Calculated properties

Within HSE06, an O vacancy with added NH near the interface of amorphous SiO2 on amorphous InGaZnO4 (2.2 Å into the amorphous InGaZnO4 from interface 1) (remark: one site in one model; the passivant doesn't stay bonded at the defect; a nearby site is lower; a lower state of another sort isn't counted; includes a wider rearrangement of the stack; an unsure charge correction; this method missed its lab check) is found to have a +6/+5 CTL referenced to the VBM of amorphous InGaZnO4 of 1.43 eV.